Computed values

compound	system	theory	remark	result
Si_Zr in TiN(111)/o-Hf₀.₅Zr₀.₅O₂/TiN(111) (O excess of 5.6 nm⁻²)	3.2 Å from the electrode's outer plane at interface 2, in the orthorhombic Hf0.5Zr0.5O2, at a site bonded to 6 O, 6.3×10¹³ per cm²	HSE06 hybrid DFT	one site in one model; run without spin; only its sign was checked against measurements	change in electron barrier height, ΔΦB,n (positive = higher EWF) -0.01 eV
Mn_Al at the metastable Σ5 (310)[001] STGB in θ-CuAl₂	one solute atom per 0.91 nm²	RPBE	not checked against measurements	E_seg at the most stable segregation site, relative to a substitutional site in bulk CuAl₂ (negative if bound) -0.44 eV
gas-phase reaction HfCp2Cl2 + Si(OH)2(OSiH3)2 → Hf(OSi(OH)(OSiH3)2)Cp2Cl + HCl	second reactant: a molecular model of a geminal silanol; surface modeled: silica	ωB97X-D3(BJ)	-	entropy of the singlet transition state relative to the separated reactants at 298 K and 1 bar -233.7 J/(mol K); zero-point energy of the singlet transition state relative to the separated reactants -1.5 kJ/mol
β-Si₃N₄(0001) with 6.0 × 10¹⁴ cm⁻² OH and 6.0 × 10¹⁴ cm⁻² NH	MoOF4 adsorbed, 1.50 nm² cell	ωB97M-V//r2SCAN+rVV10	not checked against measurements; includes a surface proton's move; the slab has a lower form	molecular E_ads, negative for exothermic adsorption -1.17 eV
Ga₂O₃ in the amorphous phase	O atom (bonded to 3 Ga; to 4 Ga without the defect; 3.31 Å from the defect) at interstitial H (charge +1; as a hydroxyl; nearest metals Ga at 2.4 Å, Ga at 2.5 Å, Ga at 2.6 Å, Ga at 2.7 Å and Ga at 3.2 Å)	r2SCAN meta-GGA	such values missed their lab check; a learned potential made the glass	¹⁷O quadrupolar coupling constant C_Q 3.86 MHz; EFG tensor asymmetry 0.83
bcc Mo(110) / CrB-type HfAl(001) junction	listed from the bottom up, matched at 12:5 surface cells, strained by up to 2.6%, close-packed rows parallel	LAK + Landauer transport	the same calculation in r2SCAN missed its lab check on sharp joins of pure metals; an idealized interface	specific resistance (resistance × area) 2.91 fΩ m²; R̄ (incident from bottom Mo) 79.7 %; mean reflection probability, electrons incident from upper HfAl 48.6 %; areal Landauer conductance 0.2205 ×10¹⁵ S/m²
a-SiO₂ with 4.1 surface OH sites per nm²	etch step (*O)SiF3 + HBr(g) → *OH + SiBrF3(g) (HBr breaking the last Si-O back bond; once the site has reacted with 2 HF), at the Si that starts bonded to F at 1.56, F at 1.57, F at 1.57 and O at 1.60 Å, whose 1.60 Å bond breaks, 1.45 nm² cell	HSE06-D3(BJ)//r2SCAN+rVV10 with a CCSD(T) cluster correction	not checked against measurements; a better way to the gas may need less; one patch of a glass that a learned potential made; one site of one small amorphous model; the surface is metastable, as it has a lower form	desorption energy E_des of the volatile product 0.42 eV
[MoO₂(HPO₄)(OH)(H₂O)₂]⁻ + H₃PO₄ = [MoO₂(H₂PO₄)₂(OH)(H₂O)]⁻ + H₂O (aqueous)	ligand, in any protonation state: phosphate	ωB97M-V/C-PCM//B3LYP-D4 with no outer waters	not checked against measurements, and ωB97M-V/SMD's mean absolute error on binding constants is 8.1 log units	logarithmic equilibrium constant log K at 25 °C 6.6
a-In–Ga–Zn–O with cation ratio In:Ga:Zn = 2:1:1	Ga atom (bonded to 4 O at 1.81 to 1.88 Å), defect-free, quenched sample 1	HSE06 on r2SCAN geometries	such values missed their lab check; a learned potential made the glass	⁷¹Ga quadrupole coupling C_Q (eQV_zz/h) 12.0 MHz
gaseous Sn(OH)	name: hydroxotin	ωB97X-D3(BJ)	-	harmonic frequency 1 of 3 (lowest to highest) 608 cm⁻¹; harmonic frequency 2 of 3 (lowest to highest) 719 cm⁻¹; harmonic frequency 3 of 3 (lowest to highest) 3888 cm⁻¹
reaction Si2H6* → 2 SiH3* on Ni-terminated δ-Ni2Si(100) (axes b < a < c)	-	r2SCAN+rVV10//rev-vdW-DF2	the same calculation in rev-vdW-DF2 missed its lab check; an earlier saddle may be higher; it probably has a faster way to split	reaction barrier measured from the adsorbed reactant 0.95 eV; transition-state energy relative to the gas-phase reactant -2.49 eV
a-In–Ga–Zn–O with cation ratio In:Ga:Zn = 10:1:1	O atom (bonded to 3 In and 1 Zn at 1.98 to 2.22 Å), defect-free, quenched sample 3	HSE06 on r2SCAN geometries	such values missed their lab check; a learned potential made the glass; the sign means little, as η is near 1	¹⁷O quadrupolar coupling constant C_Q -1.34 MHz